Computed values

InP (F-43m) with Be on 3.7% of the In sites (7.3×10²⁰ cm⁻³) (periodic array of neutral dopants, at the undoped r2SCAN+rVV10 lattice, site symmetry -43m) was studied in r2SCAN (remark: not checked against measurements), where its mean nearest-neighbor distance of Be equals 2.278 Å, its displacement of Be from the lattice site equals 0.00 Å and its mean nearest-neighbor distance of the replaced atom in the undoped host equals 2.549 Å.
GaN (P63mc) with Be on 1.39% of the Ga sites (6.1×10²⁰ cm⁻³) (periodic array of neutral dopants, at the undoped r2SCAN lattice, site symmetry 3m) was studied in r2SCAN (remark: not checked against measurements), where its mean nearest-neighbor distance of Be equals 1.825 Å, its shortest nearest-neighbor distance of Be equals 1.817 Å, its longest nearest-neighbor distance of Be equals 1.828 Å, its displacement of Be from the lattice site equals 0.02 Å and its mean nearest-neighbor distance of the replaced atom in the undoped host equals 1.948 Å.